Computed values

Task: estimate the HSEsol result for KMg16Zn15Te31Br (space group Cm).
Answer: magnetic moment per atom 0.00 μB/atom

Q: What does r2SCAN+rVV10 give for LiBaMgGaSiN4 (space group P42)?
A: The magnetic moment per atom is 0.00 μB/atom.

Q: What does r2SCAN give for Y7BeIr16O48 (space group P31m) (remark: the magnetic order is undecided)?
A: The magnetic moment per atom is 0.10 μB/atom.

Task: estimate the r2SCAN result for MgAlVO4 (space group P4_122) (remark: the magnetic order is undecided).
Answer: magnetic moment per atom 0.00 μB/atom

Task: estimate the r2SCAN+D4 result for TaS2Cl2 (space group C2/m).
Answer: magnetic moment per atom 0.00 μB/atom

Q: What does r2SCAN give for Sc4SiTe3 (space group P2/c)?
A: The magnetic moment per atom is 0.00 μB/atom.

Task: estimate the rev-vdW-DF2 result for Zr2AsTe2 (space group R-3m).
Answer: magnetic moment per atom 0.00 μB/atom

Task: estimate the r2SCANh result for Ba23SnMo8O48 (space group P1).
Answer: magnetic moment per atom 0.00 μB/atom